crystal; symmetry; system; method; remark; result
4H-SiC; P63mc; Pd on Si's site, on the hexagonal site of Si, net spin 1 μB at charge +1 and 2 μB at charge 0; HISS; such values missed their lab check; "relaxation energy in charge state +1, from the equilibrium geometry of charge state 0 0.31 eV; Huang–Rhys factor in charge state +1, starting from the geometry of charge state 0 4.9; effective phonon energy ħΩ in charge state +1, along the +1/0 configuration coordinate 53 meV; relaxation energy in charge state 0, from the equilibrium geometry of charge state +1 0.33 eV; Huang–Rhys factor in charge state 0, starting from the geometry of charge state +1 5.1; effective phonon energy ħΩ in charge state 0, along the +1/0 configuration coordinate 56 meV"
α-quartz SiO₂; -; (V(Si)–V(O)) defect complex, net spin 1 μB at charge -1 and 0 μB at charge -2; DD-r²SCAN; "it has rearranged away from the named sites; such values missed their lab check"; "relaxation energy in charge state -1, from the equilibrium geometry of charge state -2 1.43 eV; Huang–Rhys factor in charge state -1, starting from the geometry of charge state -2 34; effective phonon energy ħΩ in charge state -1, along the -1/-2 configuration coordinate 35 meV; relaxation energy in charge state -2, from the equilibrium geometry of charge state -1 1.48 eV; Huang–Rhys factor in charge state -2, starting from the geometry of charge state -1 34; effective phonon energy ħΩ in charge state -2, along the -1/-2 configuration coordinate 36 meV"
monoclinic InGaZnO₄; No. 10; point defect V(In), with its cations ordered, on the In site with 6 O neighbours at a mean 2.19 Å, net spin 1 μB at charge -2 and 0 μB at charge -3; DD-r²SCAN; such values missed their lab check; "relaxation energy in charge state -2, from the equilibrium geometry of charge state -3 1.17 eV; Huang–Rhys factor in charge state -2, starting from the geometry of charge state -3 37; effective phonon energy ħΩ in charge state -2, along the -2/-3 configuration coordinate 28 meV; relaxation energy in charge state -3, from the equilibrium geometry of charge state -2 1.30 eV; Huang–Rhys factor in charge state -3, starting from the geometry of charge state -2 35; effective phonon energy ħΩ in charge state -3, along the -2/-3 configuration coordinate 33 meV"
β-Si₃N₄; No. 176; point defect Tiᵢ, net spin 1 μB at charge -1 and 0 μB at charge -2; HISS; "one charge is never the lowest (negative U); a lower electronic state was found; such values missed their lab check"; "relaxation energy in charge state -1, from the equilibrium geometry of charge state -2 1.21 eV; Huang–Rhys factor in charge state -1, starting from the geometry of charge state -2 30; effective phonon energy ħΩ in charge state -1, along the -1/-2 configuration coordinate 36 meV; relaxation energy in charge state -2, from the equilibrium geometry of charge state -1 1.23 eV; Huang–Rhys factor in charge state -2, starting from the geometry of charge state -1 24; effective phonon energy ħΩ in charge state -2, along the -1/-2 configuration coordinate 46 meV"